## Pd-Cu-In compound Pd4Cu3In [Im-3m]
DFT (r2SCAN) results
phonon-limited resistivity at 300 K along the best direction in r2SCAN: 4.45 μΩ cm
ratio of the highest to the lowest resistivity by direction in r2SCAN: 1
phonon-limited resistivity at 77 K by Ziman's formula in r2SCAN: 0.86 μΩ cm
rise of the phonon-limited resistivity with temperature at 300 K in r2SCAN: 0.349 % per K
Drude lifetime of the electrons at 300 K: 50.7 fs
plasma energy in r2SCAN: 4.66 eV

## LiPdH2 [R-3m]
DFT (r2SCAN) results
phonon-limited resistivity at 300 K along the best direction in r2SCAN: 2.20 μΩ cm
ratio of the highest to the lowest resistivity by direction in r2SCAN: 19.67
phonon-limited resistivity at 77 K by Ziman's formula in r2SCAN: 0.46 μΩ cm
rise of the phonon-limited resistivity with temperature at 300 K in r2SCAN: 0.423 % per K
Drude lifetime of the electrons at 300 K in r2SCAN: 65.5 fs
plasma energy in r2SCAN: 4.81 eV

## YPd2Al3 [P6/mmm]
DFT (r2SCAN) results
phonon-limited resistivity at 300 K along the best direction in r2SCAN: 10.75 μΩ cm
ratio of the highest to the lowest resistivity by direction in r2SCAN: 1.6
phonon-limited resistivity at 77 K by Ziman's formula in r2SCAN: 2.22 μΩ cm
rise of the phonon-limited resistivity with temperature at 300 K: 0.37 % per K
Drude lifetime of the electrons at 300 K in r2SCAN: 11.5 fs
plasma energy in r2SCAN: 5.45 eV

## Lu-Ir-Pt compound Lu2IrPt [Fm-3m]
DFT (r2SCAN) results
phonon-limited resistivity at 300 K along the best direction in r2SCAN: 6.22 μΩ cm
ratio of the highest to the lowest resistivity by direction in r2SCAN: 1
phonon-limited resistivity at 77 K by Ziman's formula in r2SCAN: 1.38 μΩ cm
rise of the phonon-limited resistivity with temperature at 300 K in r2SCAN: 0.341 % per K
Drude lifetime of the electrons at 300 K in r2SCAN: 17.8 fs
plasma energy in r2SCAN: 6.65 eV

## Nb2CP [P6_3/mmc]
DFT (r2SCAN) results
phonon-limited resistivity at 300 K along the best direction in r2SCAN: 16.44 μΩ cm

## Lu-Pd-Au compound LuPd2Au [I-4m2]
DFT (r2SCAN) results
phonon-limited resistivity at 300 K along the best direction in r2SCAN: 6.23 μΩ cm
ratio of the highest to the lowest resistivity by direction in r2SCAN: 1.23
phonon-limited resistivity at 77 K by Ziman's formula in r2SCAN: 1.36 μΩ cm
rise of the phonon-limited resistivity with temperature at 300 K in r2SCAN: 0.349 % per K
Drude lifetime of the electrons at 300 K: 28.7 fs
plasma energy in r2SCAN: 4.89 eV

## Mg2Pd5Zn3 [Pmmm]
DFT (r2SCAN) results
phonon-limited resistivity at 300 K along the best direction in r2SCAN: 3.08 μΩ cm
ratio of the highest to the lowest resistivity by direction in r2SCAN: 2.34
phonon-limited resistivity at 77 K by Ziman's formula in r2SCAN: 0.81 μΩ cm
rise of the phonon-limited resistivity with temperature at 300 K in r2SCAN: 0.354 % per K
Drude lifetime of the electrons at 300 K in r2SCAN: 24.8 fs
plasma energy in r2SCAN: 6.63 eV

## Mg-Au compound MgAu3 [P6_3/mmc]
DFT (r2SCAN) results
phonon-limited resistivity at 300 K along the best direction in r2SCAN: 5.70 μΩ cm
ratio of the highest to the lowest resistivity by direction in r2SCAN: 1.45
phonon-limited resistivity at 77 K by Ziman's formula in r2SCAN: 1.57 μΩ cm
rise of the phonon-limited resistivity with temperature at 300 K in r2SCAN: 0.343 % per K
Drude lifetime of the electrons at 300 K in r2SCAN: 12.3 fs
plasma energy in r2SCAN: 7.43 eV